r2SCAN+rVV10 gives tetragonal SrNbO3 a N(E) within ~0.4 eV of EF of 0.258 states/eV per atom.